Formula  Symmetry  Case  Theory  Remark  Result  experimental value
β-trisilicon tetranitride  No. 176  iron interstitial, net spin 4 μB at charge +2 and 3 μB at charge +1  DFT-r2SCAN  this method missed its lab check  (2+/+) defect level above the top of the valence band 0.65 eV; (2+/+) defect level below the bottom of the conduction band 4.34 eV  -
ordered Hf0.5Zr0.5O2  No. 4  substitutional gold on the zirconium site, an ordered alloy  G₀W₀@r²SCAN + r²SCAN relaxation energies  spin-orbit coupling matters here, and is left out; less sure for a partly filled d or f shell; the host's gap may be too narrow; not converged with the cell's size; not checked against measurements  (+/0) defect level above the top of the valence band 1.25 eV; (0/-) defect level above the top of the valence band 1.37 eV; (-/2-) defect level above the top of the valence band 2.85 eV; (2-/3-) defect level above the top of the valence band 3.29 eV  -
t-zirconium(IV) oxide  -  palladium interstitial  G₀W₀@r²SCAN + r²SCAN relaxation energies  a lower state may be missing; less sure for a partly filled d or f shell; an unsure finite-size correction; the host's gap may be too narrow; not converged with the cell's size; not checked against measurements  (4+/2+) defect level above the top of the valence band 2.02 eV  -
4H-carborundum  -  substitutional iridium on the silicon site, on the hexagonal site of Si, net spin 1 μB at charge 0 and 2 μB at charge -1  DFT-r2SCAN  this method missed its lab check  (0/-) defect level above the top of the valence band 1.98 eV; (0/-) defect level below the bottom of the conduction band 0.63 eV  -
molybdenite (moly disulfide)  No. 194  potassium interstitial  HSE06 + a hydrogenic model with r²SCAN's band mass  a lower state may be missing; this method missed its lab check  (+/0) defect level above the top of the valence band 1.36 eV; (+/0) defect level below the bottom of the conduction band 0.09 eV  -
monoclinic HfO2  P21/c  Pb on Hf's site  r²SCAN with HSE06 band edges  spin-orbit coupling matters here, and is left out; the host's gap may be too narrow; the carriers probably lie mostly on the host's atoms  (0/2-) defect level above the top of the valence band 3.05 eV; (0/2-) defect level below the bottom of the conduction band 2.63 eV  -
substitutional N at the O site in a-InGaZnO with In:Ga:Zn = 3:2:1  -  at an O site originally bonded to Ga at 1.84 Å, In at 2.08 Å, In at 2.11 Å  DFT-r2SCAN  a learned potential made the glass; not checked against measurements, and a related check on crystals missed; one site in one model  (+/-) defect level above the top of the valence band 1.14 eV  -
gallium mononitride (GaN)  -  gallium-on-nitrogen antisite defect, net spin 1 μB at charge -1 and 0 μB at charge -2  HISS  this method missed its lab check  (-/2-) defect level above the top of the valence band 3.58 eV; (-/2-) defect level below the bottom of the conduction band 0.48 eV  -
trigonal lithium metaniobate  -  substitutional molybdenum on the lithium site  r²SCAN with HSE06 band edges  less sure for a partly filled d or f shell; an unsure finite-size correction; the host's gap is unsure  (5+/4+) defect level above the top of the valence band 2.70 eV; (5+/4+) defect level below the bottom of the conduction band 2.33 eV  -
rhombohedral YOF  R-3m  H on F's site  DFT-HSE06  the host's gap may be too narrow  (2+/0) defect level above the top of the valence band 3.22 eV; (2+/0) defect level below the bottom of the conduction band 3.41 eV  -
alpha-quartz SiO2  P3221  Bi on Si's site  G₀W₀@r²SCAN + r²SCAN relaxation energies  spin-orbit coupling matters here, and is left out; a charge may not be stable; an unsure finite-size correction; may be too deep; the host's gap may be too narrow; not converged with the cell's size; not checked against measurements  (-/3-) defect level above the top of the valence band 8.96 eV  -
ScAl7N8  Cm  interstitial C, an ordered alloy  G₀W₀@r²SCAN + r²SCAN relaxation energies  a lower state may be missing; an unsure finite-size correction; the host's gap may be too narrow; not converged with the cell's size; not checked against measurements  (4+/3+) defect level above the top of the valence band 1.33 eV; (3+/2+) defect level above the top of the valence band 1.54 eV  -
O_i in a-In-Ga-Zn-O (In:Ga:Zn = 3:1:1)  -  at a site where it rests at charge 0 as a peroxide ion, with O bonded to Zn at 1.97 Å, Ga at 2.04 Å, and O bonded to In at 2.09 Å, In at 2.19 Å  DFT-HSE06  a learned potential made the glass; not checked against measurements, and a related check on crystals missed; one site in one model  (0/2-) defect level above the top of the valence band 1.82 eV  -
C on Se's site in free-standing monolayer 2H-MoSe2  -  -  r²SCAN+rVV10  such values missed their lab check  (0/-) defect level above the top of the valence band 1.18 eV; (0/-) defect level below the bottom of the conduction band 0.39 eV; charge-state transition energy E(0/-1) on the absolute vacuum scale -4.40 eV; (-/2-) defect level above the top of the valence band 2.15 eV; (-/2-) defect level below the bottom of the conduction band -0.58 eV; charge-state transition energy E(-1/-2) on the absolute vacuum scale -3.43 eV  -
Cr on W's site beside O on Se's site in free-standing monolayer 2H-WSe2  -  -  DFT-HSE06  such values missed their lab check  (0/-) defect level above the top of the valence band 1.30 eV; (0/-) defect level below the bottom of the conduction band 0.78 eV; charge-state transition energy E(0/-1) on the absolute vacuum scale -4.18 eV; (-/2-) defect level above the top of the valence band 2.46 eV; (-/2-) defect level below the bottom of the conduction band -0.38 eV; charge-state transition energy E(-1/-2) on the absolute vacuum scale -3.01 eV  -
α-Al2O3  R-3c  C on Al's site next to interstitial O, in its lowest form at each charge  DD-r²SCAN  not checked against measurements  (-/3-) defect level above the top of the valence band 6.59 eV; rate of change with pressure of E_T − E_V for the (-1/-3) level 24 meV/GPa; pressure dependence of the (-1/-3) level depth below E_C, d(E_C − E_T)/dP 26 meV/GPa  -
boron nitride (BN)  No. 216  hydrogen interstitial  DD-RSH-CAM  not checked against measurements  (+/-) defect level above the top of the valence band 4.44 eV; (+/-) defect level below the bottom of the conduction band 2.10 eV  -
zinc-blende InP  F-43m  Na on In's site  r²SCAN+rVV10 with HSE06 band edges + a polaron self-interaction correction  may be too deep  (-/2-) defect level above the top of the valence band 0.74 eV; (-/2-) defect level below the bottom of the conduction band 0.67 eV  -
elemental silicon (Si)  -  aluminum interstitial, in its lowest form at each charge  DD-r²SCAN  -  (2+/+) defect level above the top of the valence band 0.18 eV; rate of change with pressure of E_T − E_V for the (+2/+1) level 0 meV/GPa; pressure dependence of the (+2/+1) level depth below E_C, d(E_C − E_T)/dP -17 meV/GPa  Si (Fd-3m): defect level above the valence band 0.17 eV (for Al, interstitial Al, tetrahedral site, double donor (+/++), approximate, DLTS and EPR)
O/arsenene (adatom on a free-standing β-phase monolayer)  -  -  DFT-HSE06  an unsure charge correction; such values missed their lab check  (0/2-) defect level above the top of the valence band 2.80 eV; (0/2-) defect level below the bottom of the conduction band -0.53 eV; charge-state transition energy E(0/-2) on the absolute vacuum scale -3.06 eV  -
Si2CN4  Aea2  B on Si's site  DFT-HSE06  the host's gap may be too narrow; not checked against measurements  (0/-) defect level above the top of the valence band 1.28 eV; (0/-) defect level below the bottom of the conduction band 4.53 eV  -
cubic diamond (carbon)  -  ruthenium at a substitutional site, in its lowest form at each charge  DFT-r2SCAN  one charge would lose its carrier to a band  (0/-) defect level above the top of the valence band 4.39 eV; rate of change with pressure of E_T − E_V for the (0/-1) level 4 meV/GPa; pressure dependence of the (0/-1) level depth below E_C, d(E_C − E_T)/dP 1 meV/GPa  -
an adatom of C on free-standing monolayer 2H-WS2  -  -  r²SCAN+rVV10 with spin–orbit coupling  the same atoms are lower as another defect; such values missed their lab check  (2+/+) defect level above the top of the valence band -0.86 eV; (2+/+) defect level below the bottom of the conduction band 2.57 eV; charge-state transition energy E(+2/+1) on the absolute vacuum scale -6.58 eV; (+/0) defect level above the top of the valence band 0.59 eV; (+/0) defect level below the bottom of the conduction band 1.12 eV; charge-state transition energy E(+1/0) on the absolute vacuum scale -5.14 eV  -
Si_Mo in free-standing monolayer 2H-MoTe2  -  -  dielectric-dependent range-separated hybrid r²SCAN  such values missed their lab check  (2+/+) defect level above the top of the valence band -0.22 eV; (2+/+) defect level below the bottom of the conduction band 2.12 eV; charge-state transition energy E(+2/+1) on the absolute vacuum scale -5.62 eV; (+/0) defect level above the top of the valence band 0.44 eV; (+/0) defect level below the bottom of the conduction band 1.46 eV; charge-state transition energy E(+1/0) on the absolute vacuum scale -4.95 eV  -
Al7BN8  No. 8  substitutional titanium on the aluminum site, an ordered alloy, on the 4b site with 4 N neighbours at a mean 1.90 Å  DD-RSH-CAM  less sure for a partly filled d or f shell; a charge may not be stable; the carriers may be the host's own; this method missed its lab check  (2-/4-) defect level above the top of the valence band 5.78 eV; (2-/4-) defect level below the bottom of the conduction band 0.13 eV  -
oxygen interstitial (O_i) in amorphous In-Ga oxide with In:Ga = 1:1  -  at a site where it rests at charge 0 as a peroxide ion, with O bonded to Ga at 1.96 Å, Ga at 2.01 Å, and O bonded to Ga at 1.89 Å  DFT-r2SCAN  a learned potential made the glass; not checked against measurements, and a related check on crystals missed; one site in one model  (0/2-) defect level above the top of the valence band 0.77 eV  -
wurtzite ZnO  P63mc  Ag on Zn's site, net spin 1 μB at charge 0 and 0 μB at charge -1  DFT-r2SCAN  this method missed its lab check  (0/-) defect level above the top of the valence band 0.51 eV; (0/-) defect level below the bottom of the conduction band 0.75 eV  ZnO (P63mc): defect level above the valence band 0.2 eV (for Ag, acceptor, photoluminescence), defect level below the conduction band 0.23 eV (for Ag, acceptor)
substitutional O2 at the Se site in a freestanding InSe monolayer  -  -  r²SCAN+rVV10 with spin–orbit coupling  one charge is never the lowest in HSE06 (negative U); such values missed their lab check  (0/-) defect level above the top of the valence band 2.38 eV; (0/-) defect level below the bottom of the conduction band -0.33 eV; charge-state transition energy E(0/-1) on the absolute vacuum scale -3.86 eV; (-/2-) defect level above the top of the valence band 2.12 eV; (-/2-) defect level below the bottom of the conduction band -0.07 eV; charge-state transition energy E(-1/-2) on the absolute vacuum scale -4.12 eV  -
indium gallium zinc oxide (InGaZnO4)  No. 10  indium vacancy, with its cations ordered, on the In site with 6 O neighbours at a mean 2.19 Å, net spin 2 μB at charge -1 and 1 μB at charge -2  DFT-HSE06  one charge is never the lowest (negative U)  (-/2-) defect level above the top of the valence band 1.29 eV; (-/2-) defect level below the bottom of the conduction band 1.73 eV  -
diamond-cubic Ge  Fd-3m  Cr on Ge's site  DD-RSH-CAM  an unsure finite-size correction; spin-orbit coupling matters here, and is left out; less sure for a partly filled d or f shell; a charge may not be stable; this method missed its lab check  (-/2-) defect level above the top of the valence band 0.68 eV; (-/2-) defect level below the bottom of the conduction band 0.04 eV  Ge (Fd-3m): defect level above the valence band 0.12 eV (for Cr, acceptor, second of two levels), defect level below the conduction band 0.364 eV (single crystal, for Cr, substitutional, acceptor 2-/3-, apparent activation energy, DLTS)
corundum-type gallium sesquioxide  -  substitutional titanium on the gallium site  DD-RSH-CAM  less sure for a partly filled d or f shell; the host's gap may be too wide; this method missed its lab check  (+/0) defect level above the top of the valence band 4.52 eV; (+/0) defect level below the bottom of the conduction band 1.38 eV  -
ordered Ge0.25Si0.75  No. 115  substitutional bromine on the germanium site, an ordered alloy  r²SCAN with HSE06 band edges  this method missed its lab check  (+/0) defect level above the top of the valence band 0.72 eV; (+/0) defect level below the bottom of the conduction band 0.21 eV  -